Task: estimate the r²SCAN molecular dynamics result for one impact of a neutral 25 eV Ar atom on bare non-crystalline InGaZnO$_{4}$ (impact along the surface normal, aimed at 0.1 Å from the centre of the broadest gap between the top-lying atoms, b = 1.13 Å relative to O 1.8 Å below the top and b = 1.83 Å relative to Zn 2.4 Å below the top, slab at 0 K, depths from the host's highest atom, sign negative above it) (remark: one trajectory, not a mean; a learned potential made the glass).
Answer: depth z of the projectile 43.9 fs into the simulation 2.28 angstrom, depth z of the projectile 53 fs into the simulation 2.63 angstrom, depth z of the projectile 74.9 fs into the simulation 3.08 angstrom, depth z of the projectile 110.2 fs into the simulation 2.72 angstrom, depth z of the projectile 193.8 fs into the simulation 1.19 angstrom and depth z of the projectile 298 fs into the simulation -0.88 angstrom

Q: What does binary-encounter-Bethe (BEB) theory on G0W0 levels//ωB97X-D3(BJ) give for gaseous SnCl2Br2 (name: dibromodichlorotin) (remark: this method missed its lab check)?
A: The total electron-impact ionization cross section at the peak is 18.2 Å².

Task: estimate the RPBE on rescaled r²SCAN geometries result for Ar bound to a monovacancy in hexagonal Ti [#194] (Ar adjacent to 12 Ti) (remark: not checked against measurements).
Answer: binding energy of interstitial argon to the vacancy excluding ZPE (positive for attraction) 2.78 eV and Ar–vacancy binding energy (relative to interstitial Ar, positive for attraction, with r2SCAN ZPE correction) 2.81 eV

Task: estimate the DFT-PBEsol result for grain-boundary diffusion of C along the (10$\bar{1}$3)[1$\bar{2}$10] symmetric tilt boundary of hcp Ru (remark: the same calculation in r2SCAN missed its lab check).
Answer: activation enthalpy of diffusion in the [1$\bar{2}$10] direction, including any defect formation enthalpy 1.82 eV, activation enthalpy of diffusion in the [30$\bar{3}$$\bar{2}$] direction, including any defect formation enthalpy 2.79 eV, activation energy difference relative to bulk diffusion, along the easiest direction 0.24 eV and activation energy of the triple product sδD_gb minus that of bulk diffusion (easiest direction) -1.19 eV